According to r²SCAN + SOC, MgMnVF6 [P42nm] has a V orbital magnetic moment (spin quantization axis along c) of -0.026 μ_B and a m_orb(V) for M ∥ a of -0.027 μ_B.

According to r2SCAN meta-GGA, Sr₂InZrO₆ [#14] has an average Bader volume per Sr atom of 16.5 Å³, an average Bader volume per In atom of 11.2 Å³, an average Bader volume per Zr atom of 9.9 Å³ and an average Bader volume per O atom of 14.4 Å³.

According to r2SCAN meta-GGA, ZrMnAu6 [C2/m] has a total magnetic moment per atom of 0.56 Bohr magnetons per atom.

According to r2SCAN meta-GGA, BaTa₅O₈ [#83] has an interband contribution to ε2 at 3 eV of 6.2 and an interband contribution to ε2 at 5 eV of 3.7.

According to r²SCAN+rVV10, BaLaS₂ [#166] has a barium 5d density of states at the Fermi energy per eV per barium atom of 0.51, a lanthanum 5d density of states at the Fermi energy per eV per lanthanum atom of 0.80, a lanthanum 4f density of states at the Fermi energy per eV per lanthanum atom of 0.14 and a sulfur 3p density of states at the Fermi energy per eV per sulfur atom of 0.049.

At the r²SCAN+rVV10 level, C₁₂H₁₃NO₂ [#4] shows an electron effective mass along [010] of 0.94 m_0 and an electron effective mass along a of 3.5 m_0.

According to r2SCAN meta-GGA, Cu2ZnSiSe4 [Pmn21] has an electron DOS mass mde of 0.15 m_0, a Nc at 300 K of 1.4e+18 per cm³, an E_CB2 − E_CB1 of 0.51 eV, an effective mass of holes of 0.73 m_0, a DOS effective mass m*_DOS (holes) of 1.0 m_0 and an effective valence band density of states (300 K) of 2.6e+19 per cm³.

According to r2SCAN meta-GGA, VMnRu₂ [#123] has an average Bader volume per V atom of 9.0 Å³, an average Bader volume per Mn atom of 10.6 Å³ and an average Bader volume per Ru atom of 17.3 Å³.